Calculated properties

compound  theory  log10 kf(200 °C) in s⁻¹  log10 kf(300 °C) in s⁻¹  log10 kf(400 °C) in s⁻¹  log10 of the reverse reaction rate per site in s⁻¹ at unit coverages and 300 °C
dissociation of adsorbed MoO(C2H5)F3 into adsorbed MoO(C2H4)F3 and H on Mo(110)  harmonic transition-state theory on RPBE//rev-vdW-DF2  5.1  6.5  7.4  1.9